{"compound": "Si2GeN4", "space_group": "Imma", "method": "PET-MAD-S 1.6 (machine-learned potential)", "alloy formation enthalpy from the Fd-3m parent compounds Ge3N4 and Si3N4 [meV/atom]": 49.57}